Simulation summary

| Formula | Space group | Case | Theory | Remark | Result |
|---|---|---|---|---|---|
| SrPtGa3 | Cmcm | (100) surface, 6.3 Å film | HSEsol | - | DOS within ~0.2 eV of EF 0.383 states/eV per atom |
| (110) NbO-type tungsten mononitride surface | - | 6.7-Å-thick slab | HSE06 | - | DOS within ~0.2 eV of EF 0.406 states/eV per atom |
| (110) BaSr4Ca8 surface | #12 | 5.2-Å-thick slab | PBEsol | - | DOS within ~0.2 eV of EF 1.419 states/eV per atom |
| PtSnTe | Pca21 | (100) surface, 9.7 Å film | PBEsol | - | DOS within ~0.2 eV of EF 0.391 states/eV per atom |
| VNi2Al | Fm-3m | (110) surface, 4.1 Å film | PBEsol | - | DOS within ~0.2 eV of EF 0.816 states/eV per atom |
| magnesium diboride (MgB2) | - | (10-11) film, thickness ≈ 11 Å | r²SCAN | - | DOS within ~0.2 eV of EF 0.231 states/eV per atom |
| (100) IrRh2Co4 surface | #12 | 8.5-Å-thick slab | LDA | - | DOS within ~0.2 eV of EF 1.574 states/eV per atom; spin polarization P close to the Fermi level -20.96 %; largest on-site spin moment 1.797 μB |
| (010) Ta3Nb2C5 surface | #71 | 8.9-Å-thick slab | optPBE-vdW | - | DOS within ~0.2 eV of EF 0.331 states/eV per atom |
| Fe4Co4Ni5 | I4/m | (100) surface, 13.4 Å film | PBEsol | - | DOS within ~0.2 eV of EF 0.995 states/eV per atom; spin polarization P close to the Fermi level -67.91 %; largest on-site spin moment 3.080 μB |
| (100) LaZn3Si surface | #107 | 4.2-Å-thick slab | BEEF-vdW | - | DOS within ~0.2 eV of EF 0.682 states/eV per atom |
| SrPdNiAl5 | #44 | - | r2SCAN+rVV10 | - | DOS within ~0.2 eV of EF 0.310 states/eV per atom |
| HfTa4Nb5 | P4/mmm | (101) surface, 12.9 Å film | HSE06 | - | DOS within ~0.2 eV of EF 0.915 states/eV per atom |
| (110) NiCuAl2 surface | #225 | 8.2-Å-thick slab | PBEsol | - | DOS within ~0.2 eV of EF 0.440 states/eV per atom |
| (110) V3W3N4 surface | #99 | 6.1-Å-thick slab | r2SCAN+SOC | - | DOS within ~0.2 eV of EF 0.605 states/eV per atom |
| Ir5Pt | P4/mmm | (110) surface, 5.8 Å film | N12 | - | DOS within ~0.2 eV of EF 1.412 states/eV per atom |
| (110) AuAgIn surface | #107 | 4.5-Å-thick slab | OFR2 | doubtful | DOS within ~0.2 eV of EF 0.580 states/eV per atom |
| La2SbO2 | #139 | - | OFR2 | - | DOS within ~0.2 eV of EF 0.180 states/eV per atom |
| (010) Au4ZnGe surface | #70 | 8.9-Å-thick slab | PBEsol | - | DOS within ~0.2 eV of EF 0.397 states/eV per atom |
| (11-20) LaTaSi3 surface | #194 | 12.4-Å-thick slab | r²SCAN | - | DOS within ~0.2 eV of EF 0.578 states/eV per atom |
| (001) TiNb4C4 surface | #87 | 8.9-Å-thick slab | PBEsol | doubtful | DOS within ~0.2 eV of EF 0.351 states/eV per atom |
| (100) Ti4Mo surface | #87 | 3.6-Å-thick slab | HISS | - | DOS within ~0.2 eV of EF 0.955 states/eV per atom |
| (110) Nb3Au2 surface | #139 | 9.5-Å-thick slab | r²SCAN | - | DOS within ~0.2 eV of EF 0.692 states/eV per atom |
| (11-20) SrLaAg2Ge2 surface | #164 | 6.8-Å-thick slab | r²SCAN | - | DOS within ~0.2 eV of EF 0.683 states/eV per atom |
| (100) V4Ru4Ir5 surface | #87 | 9.7-Å-thick slab | r²SCAN | - | DOS within ~0.2 eV of EF 0.964 states/eV per atom |